| crystal | case | method | remark | desorption energy of the volatile etch product [eV] |
|---|---|---|---|---|
| ZrF₄ (β polymorph), (100) surface | reaction Zr(PMe3)2* + 4 F* → Zr vacancy + ZrF4(PMe3)2(g) at a top Zr atom (originally bonded to 6 F), lateral cell area of 1.54 nm² | r²SCAN+rVV10 | not checked against measurements; a state may be metastable | 3.97 |